First-principles data

crystal; symmetry; case; method; ionisation energy [eV]
RhNbO4; No. 13; (001) surface, d_slab = 10.2 Å; r2SCAN+D3(BJ); 6.14